Q: What does ωB97X-D3(BJ) give for gaseous Ir(C5Me5)(C2H4)2⁺ (doublet, cation of: bis(ethylene)(pentamethylcyclopentadienyl)iridium)?
A: The shortest Ir-C distance (center to ligand) is 2.166 Å, the longest Ir-C distance (center to ligand) is 2.238 Å, the C2H4-Ir-C2H4 angle is 94 degrees, the smallest C2H4-Ir-C5Me5 angle is 130 degrees and the largest C2H4-Ir-C5Me5 angle is 132 degrees.

Q: What does r²SCAN+rVV10 give for Ir(111) under a methylated silica monolayer that faces it with 4 methyl groups per Si8O12 cell (mimicking a low-k dielectric surface) (remark: an idealized interface)?
A: The shortest Ir-C distance is 3.42 Å, the shortest Ir-H distance is 2.69 Å, the shortest Ir-O distance is 5.14 Å, the shortest Ir-Si distance is 5.10 Å, the work function including the monolayer's own dipole is 4.98 eV and the Bader charge of the monolayer per cell is -0.02 e.

Task: estimate the ωB97X-D3(BJ) result for gaseous Ir(EtCp)(C2H4)⁻ (doublet, anion of: (ethylcyclopentadienyl)(ethylene)iridium).
Answer: shortest Ir-C distance (center to ligand) 2.074 Å, longest Ir-C distance (center to ligand) 2.273 Å and C2H4-Ir-EtCp angle 167 degrees

Q: What does ωB97X-D3(BJ) give for gaseous Ir(C5Me5)(CO)2 (name: dicarbonyl(pentamethylcyclopentadienyl)iridium)?
A: The shortest Ir-C distance (center to ligand) is 1.860 Å, the longest Ir-C distance (center to ligand) is 2.279 Å, the C-Ir-C angle is 90 degrees and the C-Ir-C5Me5 angle is 135 degrees.

Q: What does PBE0-D3(BJ) give for gaseous Ir(allyl)(CO)3?
A: The shortest Ir-C distance (centre to ligand) is 1.900 Å, the longest Ir-C distance (centre to ligand) is 2.202 Å, the intrinsic atomic orbital charge on the central Ir is 0.83 e and the Bader charge on the central Ir is 0.59 e.

Task: estimate the PBE0-D3(BJ) result for gaseous Ir(EtCp)(chd) (chd: 1,3-cyclohexadiene).
Answer: shortest Ir-C distance (centre to ligand) 2.104 Å, longest Ir-C distance (centre to ligand) 2.247 Å, intrinsic atomic orbital charge on the central Ir 0.76 e and Bader charge on the central Ir 0.54 e

Task: estimate the PBE0-D3(BJ) result for gaseous IrCp(CO)(PH3).
Answer: shortest Ir-C distance (centre to ligand) 1.823 Å, longest Ir-C distance (centre to ligand) 2.290 Å, Ir-P distance (centre to ligand) 2.200 Å, intrinsic atomic orbital charge on the central Ir 0.41 e and Bader charge on the central Ir 0.24 e

Task: estimate the PBE0-D3(BJ) result for gaseous IrCp(CO)(CNMe) (CNMe: methyl isocyanide).
Answer: shortest Ir-C distance (centre to ligand) 1.831 Å, longest Ir-C distance (centre to ligand) 2.288 Å, intrinsic atomic orbital charge on the central Ir 0.62 e and Bader charge on the central Ir 0.53 e

Task: estimate the ωB97X-D3(BJ) result for gaseous Ir(MeCp) (name: (methylcyclopentadienyl)iridium).
Answer: shortest Ir-C distance (center to ligand) 2.114 Å and longest Ir-C distance (center to ligand) 2.337 Å

Task: estimate the PBE0-D3(BJ) result for gaseous Ir(allyl)(cod) (cod: 1,5-cyclooctadiene).
Answer: shortest Ir-C distance (centre to ligand) 2.123 Å, longest Ir-C distance (centre to ligand) 2.159 Å, intrinsic atomic orbital charge on the central Ir 0.63 e and Bader charge on the central Ir 0.48 e

Task: estimate the ωB97X-D3(BJ) result for gaseous IrCp(chd)⁺ (doublet, cation of: (1,3-cyclohexadiene)(cyclopentadienyl)iridium).
Answer: shortest Ir-C distance (center to ligand) 2.153 Å, longest Ir-C distance (center to ligand) 2.222 Å and Cp-Ir-chd angle 164 degrees

Q: What does ωB97X-D3(BJ) give for gaseous Ir(EtCp)(CO)2 (name: dicarbonyl(ethylcyclopentadienyl)iridium)?
A: The shortest Ir-C distance (center to ligand) is 1.860 Å, the longest Ir-C distance (center to ligand) is 2.292 Å, the C-Ir-C angle is 89 degrees, the smallest C-Ir-EtCp angle is 135 degrees and the largest C-Ir-EtCp angle is 136 degrees.

Task: estimate the PBE0-D3(BJ) result for gaseous IrCp(chd) (chd: 1,3-cyclohexadiene).
Answer: shortest Ir-C distance (centre to ligand) 2.103 Å, longest Ir-C distance (centre to ligand) 2.257 Å, intrinsic atomic orbital charge on the central Ir 0.76 e and Bader charge on the central Ir 0.54 e

Task: estimate the ωB97X-D3(BJ) result for gaseous IrCp(OH2)⁻ (quartet, in loosely held pieces, anion of: aqua(cyclopentadienyl)iridium).
Answer: shortest Ir-C distance 2.256 Å and Ir-O distance 3.458 Å

Q: What does ωB97X-D3(BJ) give for gaseous IrMe(CO)4⁻ (doublet, anion of: tetracarbonyl(methyl)iridium)?
A: The shortest Ir-C distance (center to ligand) is 1.909 Å, the longest Ir-C distance (center to ligand) is 2.192 Å, the smallest C-Ir-C angle is 87 degrees and the largest C-Ir-C angle is 179 degrees.